Relaxed structures from a DFT study of an N dangling bond (backed by three Ga) near the interface of HfO2 on GaN(0001)

They can include metastable forms and reference structures, such as a clean host or a free molecule. Learned potentials proposed many of the starting structures, and made any amorphous part.

A reaction's end (Ga75H5Hf36N75O73, net moment 1 μB), relaxed in HSE06:
264
Lattice="11.4785 0 0 -0.4415 11.47 0 0.3635 -0.1144 23.3649" pbc="T T T"
N 6.708 0.398 0.076
N 8.947 2.58 0.08
N 5.781 3.341 0.068
N 2.57 3.951 0.115
N 4.899 6.351 0.118
N 1.829 6.996 0.133
N 10.238 7.853 0.102
N 0.984 10.224 0.111
N 0.534 1.566 0.209
N 10.973 4.702 0.154
N 6.993 8.617 0.213
N 8.005 5.618 0.276
N 4.167 9.285 0.292
N 9.318 10.902 0.343
N 3.635 0.937 0.527
Ga 4.377 4.537 0.713
Ga 0.545 8.401 0.702
Ga 8.809 9.058 0.736
Ga 8.474 0.822 0.782
Ga 10.721 2.89 0.836
Ga 7.547 3.767 0.773
Ga 1.258 5.238 0.794
Ga 9.83 6.09 0.828
Ga 2.772 10.538 0.789
Ga 5.391 1.602 0.854
Ga 2.21 2.183 0.885
Ga 6.628 6.842 0.949
Ga 3.55 7.549 0.906
Ga 5.84 10.055 0.86
Ga -0.346 11.357 0.994
N 7.569 3.797 2.749
N 4.44 4.551 2.714
N 0.507 8.37 2.708
N 8.876 9.115 2.733
N 8.461 0.745 2.752
N 5.373 1.521 2.799
N 2.253 2.243 2.834
N 10.666 2.987 2.799
N 1.351 5.297 2.759
N 9.772 6.083 2.782
N 3.569 7.586 2.832
N 5.824 9.957 2.811
N 2.719 10.639 2.78
N 6.66 6.837 2.852
N -0.382 11.392 2.892
Ga 6.707 0.256 3.43
Ga 3.598 0.963 3.4
Ga 8.892 2.518 3.41
Ga 5.791 3.316 3.389
Ga 2.69 4.041 3.399
Ga 11.079 4.784 3.413
Ga 8.015 5.569 3.427
Ga 4.885 6.308 3.432
Ga 1.787 7.081 3.404
Ga 10.219 7.875 3.385
Ga 7.127 8.645 3.418
Ga 4.055 9.389 3.403
Ga 0.968 10.115 3.434
Ga 9.3 10.895 3.413
Ga 0.494 1.728 3.464
N 5.801 3.296 5.345
N 6.698 0.227 5.372
N 3.598 0.976 5.355
N 0.492 1.747 5.404
N 8.894 2.514 5.374
N 2.702 4.051 5.361
N 11.088 4.804 5.377
N 8.009 5.578 5.379
N 4.908 6.337 5.378
N 1.806 7.096 5.367
N 10.212 7.871 5.356
N 7.128 8.633 5.373
N 4.043 9.388 5.363
N 0.948 10.142 5.386
N 9.319 10.913 5.368
Ga 8.459 0.726 6.013
Ga 5.366 1.499 5.965
Ga 2.272 2.255 5.977
Ga 10.655 3.029 6.03
Ga 7.57 3.792 5.993
Ga 4.471 4.557 5.989
Ga 1.373 5.317 6.008
Ga 9.776 6.092 6.009
Ga 6.676 6.855 6.006
Ga 3.577 7.612 5.996
Ga 0.489 8.366 6.02
Ga 8.889 9.136 6.021
Ga 5.804 9.907 5.997
Ga 2.719 10.661 5.992
Ga 11.089 11.422 5.996
N 11.533 -0.025 7.949
N 5.38 1.487 7.905
N 2.276 2.261 7.923
N 7.582 3.792 7.945
N 4.485 4.562 7.932
N 5.799 9.904 7.946
N 2.714 10.669 7.94
N 8.465 0.717 7.965
N 10.667 3.04 8.004
N 1.377 5.325 7.975
N 9.773 6.095 7.973
N 6.673 6.866 7.966
N 3.575 7.618 7.958
N 0.483 8.374 7.978
N 8.891 9.148 7.979
Ga 3.615 0.993 8.531
Ga 5.804 3.266 8.528
Ga 2.723 4.04 8.54
Ga 6.688 0.209 8.576
Ga 0.529 1.742 8.588
Ga 8.889 2.499 8.577
Ga 11.091 4.84 8.634
Ga 7.999 5.588 8.581
Ga 4.902 6.348 8.588
Ga 1.816 7.114 8.604
Ga 10.193 7.874 8.644
Ga 7.123 8.655 8.625
Ga 4.04 9.402 8.588
Ga 0.938 10.176 8.561
Ga 9.352 10.921 8.634
N 6.699 0.2 10.521
N 3.64 1.007 10.455
N 8.891 2.484 10.548
N 5.814 3.251 10.454
N 2.759 4.036 10.477
N 7.976 5.587 10.531
N 4.027 9.414 10.544
N 0.933 10.196 10.497
N 0.563 1.761 10.561
N 11.101 4.855 10.646
N 4.876 6.354 10.554
N 1.795 7.117 10.587
N 10.185 7.878 10.602
N 7.114 8.676 10.576
N 9.378 10.934 10.598
Ga 7.547 3.783 11.046
Ga 2.366 2.266 11.118
Ga 10.673 3.026 11.063
Ga 4.523 4.526 11.104
Ga 1.464 5.28 11.129
Ga 6.664 6.895 11.133
Ga 0.466 8.448 11.119
Ga 2.704 10.717 11.077
Ga 8.442 0.67 11.154
Ga 5.395 1.488 11.15
Ga 3.563 7.655 11.185
Ga 11.578 -0.021 11.252
Ga 9.699 6.12 11.297
Ga 8.875 9.159 11.332
Ga 5.771 9.938 11.252
O 10.605 2.797 12.914
O 7.521 3.692 12.917
O 4.802 4.235 12.929
O 2.055 5.279 12.942
H 8.846 9.254 12.888
O 2.498 11.036 12.858
O 5.373 1.271 12.952
O 2.495 2.404 13.011
O 6.408 6.915 12.976
O 0.634 8.633 12.993
O 0.333 0.094 13.125
O 8.318 0.624 13.073
O 9.266 6.246 13.072
O 3.392 7.875 13.07
O 5.65 9.928 13.113
Hf 8.822 2.485 13.892
Hf 1.539 7.058 13.896
Hf 0.699 1.945 13.982
Hf 6.438 5.118 14.067
Hf 3.921 0.83 14.156
Hf 5.141 8.056 14.174
Hf 3.347 4.361 14.317
Hf 1.229 10.212 14.335
O 4.703 6.048 14.595
Hf 6.878 11.106 14.588
O 11.447 6.003 14.694
O 9.013 4.107 15.047
Hf 9.436 6.204 15.01
O 6.807 9.039 14.987
O 1.887 0.825 15.144
O 1.49 3.425 15.211
O 3.085 10.465 15.157
O 10.467 1.853 15.365
O 3.987 2.552 15.418
O 2.423 5.916 15.431
O 5.576 0.386 15.527
O 7.741 1.718 15.474
O 7.439 6.299 15.541
O 1.452 8.299 15.472
O 6.035 4.11 15.755
O -0.141 10.187 15.813
O 8.533 10.767 15.875
O 4.292 8.397 16.101
O 9.686 7.968 16.227
Hf 0.702 4.973 16.34
Hf 10.718 0.2 16.683
Hf 6.022 2.239 16.664
Hf 7.836 8.907 16.664
Hf 9.392 3.169 16.899
O 9.986 5.287 16.865
Hf 4.189 10.404 16.856
Hf 2.541 2.239 17
Hf 2.981 7.156 16.998
Hf -0.009 8.604 17.184
O 6.21 10.166 17.172
O 4.644 5.868 17.297
O 2.407 4.345 17.403
Hf 6.673 5.468 17.394
O 0.857 1.25 17.543
O 0.748 6.626 17.493
O 3.583 0.574 17.64
O 7.554 3.472 17.555
O 11.381 3.653 17.658
O 2.073 8.918 17.848
O 6.918 7.505 17.862
O 9.83 1.472 18.043
O 4.472 2.895 18.049
O 10.607 10.222 18.196
O 6.111 0.958 18.319
O 8.172 9.594 18.681
Hf 3.824 4.777 18.807
O 8.421 5.81 18.849
Hf 10.383 5.619 18.886
O 4.376 9.924 18.881
O 3.084 6.762 19.063
O 10.46 7.652 19.118
Hf 11.559 2.263 19.201
O 5.874 4.907 19.238
Hf 6.353 10.608 19.184
O 2.302 2.607 19.346
Hf 4.327 1.276 19.545
O 10.091 3.7 19.672
Hf 7.868 7.612 19.692
Hf 2.809 8.988 19.721
Hf 9.615 10.497 19.962
O 2.023 10.737 20.116
O 11.329 0.603 20.344
O 8.338 0.191 20.437
O 6.395 8.934 20.44
O 5.554 2.574 20.649
O 1.474 5.054 20.631
O 5.715 0.157 20.7
O 1.328 7.897 20.853
O 3.957 4.73 20.977
O 9.007 8.727 20.977
Hf 6.172 4.455 21.141
O 10.136 5.877 21.084
O 3.983 7.919 21.139
O 6.894 6.487 21.184
O 0.289 2.873 21.285
O 7.944 3.44 21.286
Hf 10.814 7.851 21.298
O 11.089 9.887 21.289
O 2.99 1.399 21.43
Hf 2.247 3.305 21.426
Hf 2.621 6.448 21.402
Hf 7.083 1.39 21.5
Hf 1.414 -0.038 21.602
H 3.783 10.633 21.553
Hf 10.036 3.905 21.689
H 3.664 10.001 21.93
Hf 5.769 8.011 22.072
H 8.274 5.739 22.651
H 9.805 10.772 22.701

A reaction's end (Ga75H5Hf36N75O73, net moment 1 μB), relaxed in HSE06:
264
Lattice="11.4785 0 0 -0.4415 11.47 0 0.3635 -0.1144 23.3649" pbc="T T T"
N 6.722 0.372 0.082
N 8.981 2.551 0.071
N 5.798 3.289 0.064
N 2.609 3.908 0.137
N 4.911 6.331 0.101
N 1.857 6.952 0.121
N 10.252 7.822 0.124
N 0.559 1.503 0.194
N 11 4.666 0.158
N 7.001 8.591 0.204
N 8.014 5.585 0.27
N 4.192 9.28 0.251
N 1.038 10.019 0.316
N 9.332 10.855 0.327
N 3.663 0.882 0.368
Ga 4.408 4.51 0.707
Ga 8.811 9.023 0.749
Ga 8.495 0.791 0.761
Ga 10.746 2.849 0.836
Ga 7.565 3.725 0.756
Ga 1.299 5.197 0.782
Ga 9.833 6.048 0.827
Ga 0.544 8.213 0.835
Ga 2.857 10.518 0.822
Ga 5.388 1.552 0.877
Ga 2.254 2.123 0.868
Ga 6.634 6.821 0.926
Ga 3.567 7.528 0.889
Ga 5.868 10.03 0.854
Ga -0.334 11.294 0.938
N 8.482 0.711 2.739
N 7.587 3.76 2.738
N 4.464 4.521 2.709
N 8.891 9.077 2.739
N 5.385 1.485 2.806
N 2.278 2.195 2.812
N 10.693 2.946 2.792
N 1.374 5.259 2.754
N 9.788 6.042 2.78
N 6.676 6.806 2.837
N 3.587 7.561 2.82
N 0.518 8.299 2.782
N 5.839 9.926 2.806
N 2.74 10.604 2.786
N -0.355 11.343 2.852
Ga 6.728 0.225 3.424
Ga 3.616 0.926 3.41
Ga 0.519 1.679 3.445
Ga 8.912 2.483 3.398
Ga 5.811 3.283 3.383
Ga 2.712 3.997 3.383
Ga 11.102 4.747 3.407
Ga 8.026 5.533 3.417
Ga 4.905 6.279 3.422
Ga 1.824 7.027 3.433
Ga 10.216 7.828 3.413
Ga 7.138 8.612 3.415
Ga 4.074 9.356 3.413
Ga 0.987 10.076 3.437
Ga 9.326 10.863 3.398
N 5.817 3.271 5.34
N 2.719 4.022 5.348
N 6.716 0.201 5.366
N 3.614 0.949 5.357
N 0.511 1.716 5.388
N 8.911 2.489 5.363
N 11.106 4.779 5.371
N 8.024 5.553 5.371
N 4.924 6.313 5.369
N 1.831 7.065 5.383
N 10.222 7.842 5.371
N 7.142 8.608 5.369
N 4.06 9.361 5.366
N 0.964 10.114 5.385
N 9.338 10.887 5.356
Ga 8.478 0.701 6.002
Ga 5.385 1.476 5.959
Ga 2.287 2.23 5.972
Ga 10.673 3.002 6.017
Ga 7.585 3.767 5.985
Ga 4.486 4.533 5.981
Ga 1.391 5.285 6.008
Ga 9.789 6.061 6.01
Ga 6.691 6.83 6.001
Ga 3.599 7.586 6.004
Ga 0.505 8.338 6.02
Ga 8.901 9.115 6.02
Ga 5.821 9.884 5.995
Ga 2.735 10.635 5.992
Ga 11.105 11.397 5.99
N 5.396 1.473 7.898
N 2.291 2.248 7.917
N 7.594 3.778 7.937
N 4.497 4.549 7.925
N 5.814 9.889 7.942
N 2.729 10.653 7.938
N 11.106 11.429 7.939
N 8.481 0.702 7.955
N 10.682 3.026 7.991
N 1.391 5.31 7.973
N 9.785 6.079 7.971
N 6.685 6.851 7.961
N 3.591 7.603 7.962
N 0.498 8.359 7.976
N 8.903 9.134 7.974
Ga 3.631 0.979 8.523
Ga 5.815 3.253 8.521
Ga 2.737 4.028 8.541
Ga 6.704 0.196 8.567
Ga 0.542 1.728 8.576
Ga 8.903 2.486 8.564
Ga 11.106 4.827 8.629
Ga 8.011 5.575 8.575
Ga 4.916 6.333 8.589
Ga 1.83 7.1 8.605
Ga 10.206 7.861 8.638
Ga 7.137 8.64 8.622
Ga 4.055 9.388 8.588
Ga 0.952 10.163 8.555
Ga 9.366 10.907 8.627
N 3.656 1.002 10.446
N 5.819 3.247 10.448
N 6.714 0.193 10.509
N 0.573 1.758 10.545
N 8.901 2.482 10.533
N 2.767 4.037 10.477
N 7.984 5.585 10.524
N 4.039 9.41 10.541
N 0.945 10.196 10.488
N 11.114 4.856 10.638
N 4.886 6.348 10.554
N 1.807 7.117 10.587
N 10.198 7.876 10.596
N 7.126 8.67 10.573
N 9.393 10.928 10.589
Ga 10.685 3.026 11.04
Ga 7.554 3.781 11.029
Ga 8.457 0.667 11.138
Ga 5.411 1.48 11.14
Ga 2.376 2.26 11.101
Ga 4.531 4.522 11.109
Ga 1.476 5.282 11.137
Ga 6.673 6.892 11.137
Ga 0.477 8.451 11.112
Ga 2.716 10.713 11.07
Ga 11.59 -0.02 11.243
Ga 3.575 7.652 11.186
Ga 5.784 9.934 11.245
Ga 9.708 6.119 11.287
Ga 8.887 9.155 11.327
O 2.503 11.051 12.847
O 5.408 1.265 12.944
O 10.615 2.821 12.888
O 7.516 3.703 12.896
O 4.803 4.257 12.937
H 8.855 9.261 12.882
O 2.505 2.397 12.984
O 2.067 5.318 12.95
O 6.399 6.928 12.976
O 0.639 8.671 12.983
O 0.339 0.118 13.114
O 8.336 0.636 13.051
O 9.255 6.277 13.055
O 3.399 7.897 13.071
O 5.658 9.94 13.103
Hf 8.83 2.503 13.861
Hf 1.544 7.105 13.9
Hf 0.711 1.981 13.957
Hf 3.927 0.859 14.129
Hf 6.455 5.127 14.063
Hf 5.135 8.066 14.19
Hf 3.362 4.42 14.34
Hf 1.22 10.254 14.328
O 4.713 6.067 14.607
Hf 6.866 11.134 14.557
O 11.441 6.051 14.677
O 9.001 4.154 14.996
Hf 9.427 6.254 14.994
O 6.783 9.07 14.993
O 1.896 0.873 15.137
O 1.477 3.482 15.164
O 3.08 10.507 15.151
O 10.471 1.896 15.329
O 7.749 1.744 15.434
O 3.982 2.581 15.371
O 2.422 6.005 15.438
O 5.58 0.413 15.527
O 7.43 6.33 15.534
O 1.409 8.36 15.478
O 6.031 4.13 15.75
O 11.322 10.255 15.799
O 8.511 10.799 15.872
O 4.25 8.426 16.122
O 9.671 8.015 16.212
Hf 0.701 5.025 16.317
Hf 10.677 0.255 16.666
Hf 6.057 2.253 16.674
Hf 7.815 8.934 16.668
Hf 9.4 3.234 16.843
O 9.965 5.34 16.845
Hf 4.183 10.445 16.848
Hf 2.567 2.274 16.943
Hf 2.967 7.18 17.066
Hf -0.026 8.668 17.153
O 6.189 10.171 17.187
O 2.438 4.386 17.302
O 4.639 5.914 17.312
Hf 6.663 5.489 17.389
O 0.871 1.306 17.532
O 7.566 3.493 17.536
O 0.703 6.663 17.513
O 11.372 3.725 17.642
O 3.539 0.594 17.662
O 6.937 7.506 17.869
O 2 8.949 17.909
O 9.812 1.565 17.963
O 4.505 2.904 17.965
O 10.58 10.275 18.183
O 6.082 0.955 18.332
O 8.138 9.596 18.681
Hf 3.83 4.724 18.784
Hf 10.385 5.666 18.883
O 8.419 5.795 18.856
O 4.329 9.938 18.863
O 3.023 6.699 19.108
Hf 11.581 2.303 19.157
O 5.873 4.889 19.224
O 10.36 7.698 19.154
Hf 6.296 10.606 19.201
O 2.437 2.876 19.322
Hf 4.273 1.284 19.572
O 10.197 3.771 19.726
Hf 7.899 7.612 19.696
Hf 2.726 9.161 19.774
Hf 9.542 10.492 19.948
O 10.888 0.761 20.277
O 2.128 10.908 20.323
O 8.219 0.164 20.422
O 6.39 8.921 20.423
O 5.553 2.598 20.635
O 5.613 0.144 20.752
O 1.321 5.143 20.806
O 1.284 8.003 20.855
O 3.927 4.825 20.967
O 8.979 8.769 21.043
Hf 6.222 4.464 21.122
O 10.106 5.934 21.117
O 3.925 8.091 21.139
O 6.882 6.495 21.164
Hf 1.148 0.507 21.347
O 0.405 2.735 21.313
O 7.981 3.474 21.295
Hf 2.6 6.534 21.314
Hf 10.785 7.923 21.322
O 11.106 10.046 21.259
O 3.023 1.582 21.394
Hf 2.322 3.453 21.421
Hf 7.024 1.37 21.506
Hf 10.094 3.923 21.7
Hf 5.739 8.03 22.047
H 8.304 5.706 22.644
H 3.961 0.852 22.712
H 1.342 9.831 22.666
H 9.831 10.7 22.685
